Computed values

Calculations on an In atom (bonded to 4 O at 2.00 to 2.22 Å) in amorphous-phase InGaZnO₄ (pristine structure from quench run 8) with DFT-r2SCAN (remark: such values missed their lab check, which had only other elements; a learned potential made the glass) yield a quadrupole coupling C_Q of ¹¹⁵In of -340 MHz and a field-gradient asymmetry η of 0.55.
With ωB97M-V//ωB97X-D3(BJ), we obtain for the silyl-transfer reaction NbF₅ + Si₂Cl₆ → Nb(SiCl₃)F₄ + SiCl₃F in the gas phase a Eckart tunneling factor at the highest transition state (100 °C) of 1, a Eckart tunneling factor at the highest transition state (200 °C) of 1, a Eckart tunneling factor at the highest transition state (300 °C) of 1 and a Eckart tunneling factor at the highest transition state (400 °C) of 1.
Calculations on the aqueous cleavage of the Hf-O bond of Hf(OH)3-OTi(OH)3 (a cluster model of doped or mixed HfO2) by H3PO4 (3 additional explicit waters, etchant concentration 1 mol/L, via initial coordination of the entering group to the metal) with PBE0-D3(BJ)/SMD//B3LYP-D4 (remark: this method missed its lab check; the metal has fewer neighbors than in many solids, so may react far more easily than its film; the metal may hold too few waters; ωB97M-V's barriers on metals are below measured ones; forms with a further bridge, which can be much lower, were left out) yield a Gibbs energy barrier at 25 °C (largest rise from the reactants or any minimum reached first) of 72.1 kJ/mol and a log10 of the Eyring rate per bond in s⁻¹ (25 °C, 1 mol/L of etchant) of 0.2.
With DFT-r2SCAN, we obtain for interstitial O in amorphous In-Ga-Zn oxide (In:Ga:Zn = 2:1:1) (charge -1, with O bonded to Zn at 1.89 Å, Ga at 1.99 Å, In at 2.22 Å) (remark: a learned potential made the glass) a Bader charge of that O of -0.99 e.
Calculations on the gas-phase dissociation AlMeBr2⁻ → AlMeBr⁻ + Br with ωB97M-V//ωB97X-D3(BJ) (remark: not checked against measurements) yield a dissociation energy at 0 K of 3.53 eV.
With DFT-PBEsol, we obtain for interstitial Cu in MgO in Fm-3m (charge +1) (remark: rough, as an atom is too loosely held to be harmonic) a stretching force constant between Cu and O (the 4 nearest O) of 7.8 eV/Å² and a stretching force constant between Cu and Mg (the 4 nearest Mg) of 9.3 eV/Å².
Calculations on NH₃/θ-CuAl₂(001) (Al-terminated) with rev-vdW-DF2 yield a shortest bond from adsorbate N to surface Al of 2.08 Å and a N-H bond length within the adsorbate of 1.03 Å.
With rev-vdW-DF2//r2SCAN+rVV10, we obtain for the reaction [C2H5O]* + HfCl4 → Cl* + [C2H5O]HfCl3 at a full inhibitor layer of ethanol (bound by EtOH → C2H5O* + ½ H2; 6.7 per nm²) on bare TiN(100) surface (simulation cell cross-section 1.78 nm²) (remark: not checked against measurements; from a constrained structure, not a true saddle; the constraint may raise the top) a transition-state energy (relative to the separated reactants) of 1.55 eV and an activation barrier (from the adsorbed state) of 1.86 eV.
Calculations on the gas-phase ligand exchange RhCp(CO)2 + AlCl3 → RhCl(CO)2 + AlCpCl2 with ωB97X-D3(BJ) yield a transition-state entropy at 298 K and 1 bar (relative to the separated reactants, singlet path, step 1 of 2) of -186.0 J/(mol K) and a zero-point contribution to the transition-state enthalpy (relative to the separated reactants, singlet path, step 1 of 2) of -0.2 kJ/mol.
With DFT-r2SCAN, we obtain for the lanthanum palladium arsenide LaPd₂As₂ in #139 (after r2SCAN structural relaxation) a ballistic conductance per area (across the (001) plane) of 0.443 ×10¹⁵ S/m², a ballistic conductance per area (across the (100) plane) of 0.352 ×10¹⁵ S/m², a ballistic conductance per area (across the (110) plane) of 0.364 ×10¹⁵ S/m², a ballistic conductance per area (across the (101) plane) of 0.373 ×10¹⁵ S/m² and a ballistic conductance per area (across the (111) plane) of 0.374 ×10¹⁵ S/m².
With transition-state theory on r2SCAN+rVV10, we obtain for one CO2 molecule in amorphous SiO2 (at one cell's bottleneck, in a ring of 7 Si and 7 O atoms, centred 2.06 Å from the nearest atom of the undisturbed glass, closest contact C to O 2.55 Å) (remark: not checked against measurements; a learned potential made the glass; may hold only below about 10^4 Pa; uncertain by an order of magnitude or more; a real film may be far more permeable) a log10 of the permeability in mol/(m s Pa) (that cell's, dilute gas, 25 °C) of -26.2.
With unimolecular rate theory on ωB97M-V//PBE0-D3(BJ), we obtain for gaseous SiH3OCH3 (10 Pa diluted in 100 Pa N₂) (remark: this method missed its lab check on main-group rates) a log10 of the total one-step unimolecular decomposition rate in s⁻¹ (100 °C) of -23.9, a log10 of the total one-step unimolecular decomposition rate in s⁻¹ (200 °C) of -15.9, a log10 of the total one-step unimolecular decomposition rate in s⁻¹ (300 °C) of -10.8, a log10 of the total one-step unimolecular decomposition rate in s⁻¹ (400 °C) of -7.1 and a temperature at which the total one-step unimolecular decomposition rate reaches 0.01 s⁻¹ of 615 °C.
Calculations on the reaction Ru(dmbd)* → Ru* + dmbd* on Ru/Si-terminated CsCl-type RuSi(110) (dmbd: 2,3-dimethylbutadiene) with optB88-vdW//rev-vdW-DF2 (remark: this method puts whole depositions too far uphill) yield a reaction energy (each species adsorbed separately) of 1.18 eV.
Calculations on O-site N in amorphous In-Ga mixed oxide ([In]:[Ga] = 2:1) (original O-site coordination: 1 Ga + 2 In at 1.83, 2.03 and 2.11 Å, respectively) with DFT-HSE06 (remark: a learned potential made the glass; not checked against measurements, and a related check on crystals missed; a single hole may be bound too weakly; one site in one model) yield a transition level below conduction band (+1/0) of 0.50 eV, a transition level below conduction band (0/-1) of 0.42 eV, a transition level above valence band (+1/0) of 2.03 eV and a transition level above valence band (0/-1) of 2.12 eV.
With RPBE//r2SCAN+rVV10, we obtain for the reaction SiH2Cl2(g) → SiH2Cl* + Cl* (dissociative adsorption) at the two atoms of one dimer (bare Si and bare Si) on H-passivated Si₀.₇₅Ge₀.₂₅(001)-2×1, except at the reaction site, pseudomorphic to Si with −1.0% in-plane strain (periodic surface cell, 2.36 nm²) (remark: r2SCAN+rVV10 missed its lab check on barriers; one random arrangement of the alloy) an activation barrier (from the adsorbed state) of 0.10 eV, a transition-state energy (relative to the separated reactants) of 0.23 eV, a reverse barrier of 1.84 eV and an overall barrier (largest rise from any state to a later one) of 0.23 eV.
With rev-vdW-DF2, we obtain for the decomposition of surface-bound CH₃C(CH₂)CH₃ to surface-bound CH₃C(CH)CH₃ and hydrogen adatom on Mo(110) (remark: not checked against measurements) a reaction energy (each species adsorbed separately) of -0.40 eV.
With r2SCAN+rVV10, we obtain for germanium-doped Hf₀.₅Zr₀.₅O₂, monoclinic P21/c polymorph, 6.25% cation-site doping (in-plane lattice fixed to the polar phase's (111) plane at -2% biaxial strain, most stable orientation of this phase, one Hf₁₅Zr₁₅Ge₂O₆₄ special quasirandom structure) (remark: the monoclinic phase is strongly distorted) an effective coordination number of O of 3.1 and a mean bond length of O of 2.097 Å.
With HSE06 on r2SCAN+rVV10 geometries, we obtain for wurtzite GaN with Y on 16.7% of the cation sites ((0001) film at -1% biaxial strain, one quasi-random Ga40Y8N48 cell, uniform polarization reversal through the layered hexagonal structure) (remark: not checked against measurements) a switching barrier of 486.0 meV per formula unit.
With RPBE//rev-vdW-DF2, we obtain for the reaction CH3NH2* → CH2NH2* + H* on Mo/N-terminated β-Mo2N(001) an activation barrier from the adsorbed reactant of 1.08 eV and an energy of the transition state relative to the gas-phase reactant of 0.33 eV.
Calculations on Mo(CO) adsorbed on the Si-terminated (112) surface of tetragonal MoSi₂ with RPBE//rev-vdW-DF2 (remark: the same calculation in rev-vdW-DF2 missed its lab check) yield a formation energy (against Mo(s), CH4(g), H2O(g) and H2(g)) of 1.55 eV.
With r2SCAN-D4//ωB97M-V, we obtain for the gas-phase reaction Al(acac)3 + NH3 → Al(NH2)(acac)2 + Hacac (acac: acetylacetonato) (remark: not checked against measurements; the saddle lies below the separated products; the barrier from the reactants' complex may be much higher) an activation enthalpy at 298 K (one step, from separated reactants) of 131.0 kJ/mol.
With transition-state theory on HSE06-D3(BJ)//r2SCAN+rVV10, we obtain for the reaction [C5H7O2]* + Ru(EtCp)2 → EtCp* + [C5H7O2]Ru(EtCp)* (Ru(EtCp)2 = bis(ethylcyclopentadienyl)ruthenium) at a full inhibitor layer of acetylacetone (enol) (bound by Hacac + OH* → C5H7O2* + H2O; 3.3 per nm²) on a-HfO₂ slab with 6.7 surface OH per nm² (surface cell area 1.19 nm², p = 10 Pa) (remark: not checked against measurements; crowded by its periodic images; from a constrained structure, not a true saddle; one patch of a glass that a learned potential made; the final products' energy is unknown; with estimated vibrations) a log10 of the net rate per site in s⁻¹, ignoring competing reactions (150 °C) of -49.8, a log10 of the net rate per site in s⁻¹, ignoring competing reactions (250 °C) of -40.6 and a log10 of the net rate per site in s⁻¹, ignoring competing reactions (350 °C) of -34.4.
With optB88-vdW//r2SCAN+rVV10, we obtain for tricarbonyl(2,3-dimethylbutadiene)ruthenium adsorbed on a full inhibitor layer of butylphosphonic acid (bound by BuPO3H2 → PC4H10O3* + ½ H2; 5.7 per nm²) on clean Ru(0001) surface (simulation cell cross-section 1.57 nm²) (remark: not checked against measurements; the reference layer relaxed to a lower form) a molecular adsorption energy (negative if bound) of -0.68 eV.
With DFT-r2SCAN, we obtain for a Zn atom (bonded to 4 O; 3.13 Å from the defect) at interstitial H (charge -1; as a hydroxyl; nearest metals Ga at 2.4 Å, Ga at 2.4 Å, In at 2.6 Å, In at 2.6 Å and Ga at 3.0 Å) in amorphous mixed oxide of indium, gallium and zinc in the atomic proportions 1:3:2 (remark: not checked against measurements; a learned potential made the glass; it may ionize in a larger cell; metals trap two of the electrons, and in HSE06 such forms are almost never as stable as charge +1; without the cell's charged background, about 0.2 eV higher per unit of positive charge; with the core hole its sign may differ) an initial-state Zn 1s binding-energy shift (relative to its element's mean in the defect-free film) of 0.43 eV and an initial-state Zn 1s binding-energy shift (relative to the same atom without the defect) of -0.05 eV.
Calculations on the gas-phase dissociation Te(NH2)(NEtMe) → Te(NH2) + NEtMe with B2GP-PLYP-D3(BJ)//ωB97X-D3(BJ) (remark: not checked against measurements) yield a bond dissociation energy at 0 K of 1.85 eV.
Calculations on hydrogen interstitial (H_i) in amorphous Ga-Zn oxide with Ga:Zn = 1:5 (150-atom supercell, sample 7) with r2SCAN + transition-state theory (remark: a learned potential made the glass; the activation energy is too high, to judge by measurements) yield a log10 of the defect's diffusivity in cm²/s (at 300 °C, Fermi level at the conduction band minimum, with trapping at charge -1) of -12.2 and a log10 of the defect's diffusivity in cm²/s (at 400 °C, Fermi level at the conduction band minimum, with trapping at charge -1) of -10.5.
With DFT-HSE06, we obtain for interstitial Tc in diamond cubic Si in Fd-3m (charge -1, spin 1, about Td symmetry, nucleus: Si with 4 Si at 2.35 to 2.36 Å, 4.49 Å from the atom with the most spin, mean of 12 alike) (remark: sensitive to the k-mesh; the isotropic part lacks core polarization) a principal ²⁹Si hyperfine value (smallest in size) of -11.3 MHz, a principal ²⁹Si hyperfine value (middle in size) of -11.5 MHz and a principal ²⁹Si hyperfine value (largest in size) of -12.5 MHz.
With DFT-PBEsol, we obtain for vacancy-mediated Ag diffusion on the Ni sublattice in MnP-type nickel monosilicide (path: the lowest for long-range travel) (remark: a rival form or path lies close; not checked against measurements) a migration volume (positive if pressure raises the barrier) of 5.0 Å³, a slope of the migration barrier with tensile biaxial strain in the (001) plane of -30 meV/% and a slope of the migration barrier with tensile strain under uniaxial stress along [100] of 7 meV/%.
With DFT-r2SCAN, we obtain for an O interstitial (Oᵢ) in 4H-carborundum a Bader charge of the O atom (defect charge 0) of -1.48 e and a Bader charge of the O atom (defect charge -2) of -1.79 e.
With r2SCAN+rVV10, we obtain for a short-circuited Pt(001)/PbTiO₃(001)/Pt(001) capacitor with a tetragonal P4mm film (25 cation planes thick, ending in TiO2, fcc Pt strained to fit the film, abrupt single-domain model) (remark: not checked against measurements) a lower principal strain of the electrode to fit the film (positive if tensile) of -1.4 % and a higher principal strain of the electrode to fit the film (positive if tensile) of -1.4 %.
Calculations on Be on Al's site in ScAl7N8 in Cm (an ordered alloy, on the 2a site with 4 N neighbours at a mean 1.91 Å) with DFT-r2SCAN yield a Bader charge of the Be atom (defect charge +1) of 1.71 e and a Bader charge of the Be atom (defect charge -1) of 1.73 e.
Calculations on the Ti-Mg pair (Ti_Si–Mg_Si) in beta-trisilicon tetranitride (charge -2, C1 symmetry, local vibrational mode: the highest of 4, mostly of atoms other than the defect's Mg) with DFT-r2SCAN yield a share of the mode's kinetic energy (on an N 1.94 Å from the defect's Mg, the higher in share of 2 such) of 0.69, a share of the mode's kinetic energy (on a nearby Si, the higher in share of 2 such) of 0.09, a share of the mode's kinetic energy (on a nearby Si, the lower in share of 2 such) of 0.07 and a share of the mode's kinetic energy (on an N 1.94 Å from the defect's Mg, the lower in share of 2 such) of 0.03.